Rb2PoI6 in I4/m | SG4 | static ε_r: 10.5
AgZnAsO4 in I-4 | GGA-PBEsol | static ε_r: 8.6
Sr2Si3GeO10 in P-1, at the lattice parameters of Ca2Si3GeO10 | r2SCAN meta-GGA | static ε_r: 9.4
KLiPdCl6 in P312, -1.6% biaxial strain in the (11-20) plane | r2SCAN meta-GGA | static ε_r: 5.8
Cu2B2STe3 in C2 | r2SCAN meta-GGA (remark: doubtful) | static ε_r: 11.2
PbTiTeO6 in P312 | GGA-PBEsol | static ε_r: 27.5
InAl2P2As in P3m1 | GGA-PBEsol (remark: doubtful) | static ε_r: 12.3
Sn2CN4 in Aea2, uniaxial strain ∥ [001]: +1.2% | r2SCAN meta-GGA | static ε_r: 10.8
CuTlGeS4 in I-4 | r2SCAN meta-GGA (remark: doubtful) | static ε_r: 13.8
ScAgSnS3 in Cmc21 | GGA-PBEsol | static ε_r: 27.2
K4H4TeS3 in P1 | r2SCAN meta-GGA | static ε_r: 7.1
YLuNb2O8 in C2 | r2SCAN meta-GGA | static ε_r: 19.9
Y2ScInN4 in Pmmm | GGA-PBEsol (remark: doubtful) | static ε_r: 143.1
MgCd2ZnSe4 in Pm, P = 1 GPa | r2SCAN meta-GGA | static ε_r: 8.7
Y2LuAlS6 in R3 | r2SCAN meta-GGA | static ε_r: 16.2
Mg2Cd3Se3S2 in Cm | GGA-PBEsol | static ε_r: 8.9
ZnAl2ZrN4 in Pm | r2SCAN meta-GGA | static ε_r: 10.8
Li2TlAsI6 in R-3 | r2SCAN meta-GGA | static ε_r: 21.0
SrBi2ZrO6 in R3 | r2SCAN meta-GGA | static ε_r: 32.4
ordered Mg0.75Zn0.25Cl2 in C2 | GGA-PBEsol | static ε_r: 4.3
HgGaAlS3Se in P1 | r2SCAN meta-GGA | static ε_r: 11.0
NaMgIrH6 in F-43m | GGA-PBEsol | static ε_r: 13.6
CsNa2SbO4 in I-42m | GGA-PBEsol | static ε_r: 7.0
Zn5S2SeTe2 in Cm | r2SCAN meta-GGA | static ε_r: 9.9
Ag2Hg2P2Se5S3 in P1 | r2SCAN meta-GGA | static ε_r: 13.7
PNO in I212121 | DFT-LDA | static ε_r: 6.2
Al2PAsO8 in Cmmm, at the lattice parameters of Al2PSbO8 | GGA-PBEsol (remark: doubtful) | static ε_r: 15.3
CuGaC4N4 in P-43m, +1.5% uniaxial strain along [111], other dimensions held | GGA-PBEsol | static ε_r: 3.4
Zn5S3SeTe in Imm2 | r2SCAN meta-GGA | static ε_r: 9.4
Rb5KSOTe in P4mm | GGA-PBEsol (remark: doubtful) | static ε_r: 10.7
LuSc2In2N5 in Imm2 | GGA-PBEsol (remark: doubtful) | static ε_r: 46.1
Ca3PBr3 in Pm-3m | GGA-PBEsol | static ε_r: 11.4